DFT results

Al(CH3)2 adsorbed on Al-terminated NiAl(100) was studied in r2SCAN+rVV10//rev-vdW-DF2 (remark: the same calculation in rev-vdW-DF2 missed its lab check), where its formation energy (against Al(s), CH4(g) and H2(g)) equals 0.02 eV.

Within r2SCAN + T-matrix and Boltzmann transport, interstitial N in 4H-SiC (space group P63mc) (4H polytype, charge -1, no free-carrier scattering, averaged over directions) (remark: this method missed its lab check on dopants that give free carriers; the defect's scattering is probably a little low; rough, as it's largely extrapolated to long waves) is found to have a lattice thermal conductivity at 300 K (1e21 defects/cm³) of 75.5 W/(m K).

The reaction O-H* + AlMe2Cl → O-AlMe2* + HCl (first ligand exchange) on α-cristobalite SiO₂(101) at a hydroxyl coverage of 4.9 nm⁻² (one OH per silanol Si) (A_cell = 1.63 nm²) was studied in transition-state theory on r2SCAN+rVV10 (remark: this method missed its lab check on barriers), where its log10 of the rate of crossing the barrier in s⁻¹ (from the gas at 1 Torr, per free site, 400 °C) equals 4.6, its log10 of the rate constant of crossing the barrier in s⁻¹ (from the adsorbed state, 100 °C) equals 3.7, its log10 of the rate constant of crossing the barrier in s⁻¹ (from the adsorbed state, 200 °C) equals 5.6, its log10 of the rate constant of crossing the barrier in s⁻¹ (from the adsorbed state, 300 °C) equals 6.8 and its log10 of the rate constant of crossing the barrier in s⁻¹ (from the adsorbed state, 400 °C) equals 7.6.

Within RPBE//rev-vdW-DF2, the decomposition of the RhO adsorbate to Rh and O adatoms on rhodium (100) is found to have an activation barrier from the adsorbed reactant of 0.26 eV.

Within r²SCAN, bulk ZnTe (F-43m) in which 3.12% of the tellurium sites are occupied by antimony (impurity density 5.6×10²⁰ cm⁻³) (periodic dopant array, charge state q = 0, cell fixed to the undoped r2SCAN+rVV10 lattice, no SOC) (remark: the same calculation in HSE06 missed its lab check) is found to have a rise of the absorption edge of 0.178 eV, an optical effective mass of the holes of 0.527 m_e and a unscreened plasma energy of 1.21 eV.

Within r2SCAN on r2SCAN+rVV10 geometries, an N atom (in C4H13HfN2O; bonded to 2 C and Hf) of the adsorbed product of the step O-Hf(NMe2)3* + H2O → O-Hf(NMe2)2(OH)* + HNMe2 (earlier: Hf(NMe2)4 binds at O-H and loses NMe2 as HNMe2) on amorphous HfO₂ bearing 6.7 OH groups per square nanometer (surface coverage 0.84 nm⁻²) (remark: one small patch, and a learned potential made the glass; the product may have lower forms) is found to have a Bader charge of N (ground state) of -1.31 e, a Bader charge of N (with the core hole, counting its charge) of -1.20 e and an adsorbate's gain of Bader electrons with the core hole (which overstates the charge transfer) of 0.19.

Within r2SCAN ΔSCF, a nearest-neighbor Fᵢ–Ca_Zr pair in monoclinic ZrO₂ (space group P2₁/c) (charge -3, atom: Ca with 7 O at 2.25 to 2.48 Å and 1 F at 2.47 Å, part of the defect) (remark: such values missed their lab check, which had only other elements) is found to have a core-level Ca 2p binding-energy shift (relative to Ca on Zr's site at charge -2) of 0.25 eV, an initial-state part of the Ca 2p shift (relative to Ca on Zr's site at charge -2) of 0.25 eV and a final-state (screening) part of the Ca 2p shift (relative to Ca on Zr's site at charge -2) of 0.00 eV.

heavily Cd-doped GaAlAs₂ (P-4m2) with 6.25% substitution on the Al sublattice (6.8×10²⁰ cm⁻³) (ordered alloy, neutral dopants in a periodic supercell, undoped r2SCAN lattice parameters, without SOC) was studied in HSE06 on r2SCAN geometries (remark: not checked against measurements), where its shift of the valence band edge on doping (aligned at the host's cores) equals 0.142 eV, its spectral weight kept by the valence band edge equals 90 %, its share of the valence band edge on Cd equals 3.2 %, its shift of the conduction band edge on doping (aligned at the host's cores) equals 0.034 eV, its spectral weight kept by the conduction band edge equals 95 % and its share of the conduction band edge on Cd equals 0.2 %.

The reaction N-H* + SbCl3 → N-SbCl2* + HCl (first ligand exchange) on β-Si₃N₄(0001) with mixed NH₂ (6.0 per nm²) and NH (6.0 per nm²) termination (in-plane supercell area 1.50 nm²) was studied in r2SCAN+rVV10 (remark: this method missed its lab check on barriers; a higher saddle may lie on the way; no saddle was found), where its activation barrier (from the adsorbed state) equals 1.65 eV.

The band of the torsion of CH3 bonded to N (4 modes per cell) at the reacting site after the step Ge-H* + Hf(NEtMe)4 → Ge-Hf(NEtMe)3* + HNEtMe on Ge(100)-(2×1), with one H on each dimer atom (1.3 nm² cell) was studied in r2SCAN+rVV10 (remark: not checked against measurements; the product may have lower forms), where its infrared intensity (per cell, field normal to the surface) equals 4.8 km/mol.

Within r²SCAN, Si impurity at the bcc W Σ9 (114)[11̄0] symmetric tilt GB (areal solute density 1.17 atoms/nm²) (remark: this method missed its lab check) is found to have a segregation energy from its most stable site in bulk W (negative if bound) (most stable site) of -1.72 eV.

A nearest-neighbor Mg_Ga–Be_Ga pair in GaN (charge -1, spin 1/2, about C1 symmetry, nucleus: Mg with 4 N at 2.01 to 2.21 Å, part of the defect, 2.21 Å from the atom with the most spin) was studied in DD-PBE0 on HSE06 geometries, where its quadrupole coupling eQVzz/h of ²⁵Mg equals 15.2 MHz and its net spin on the atom (in its Voronoi cell) equals 0.030 electrons.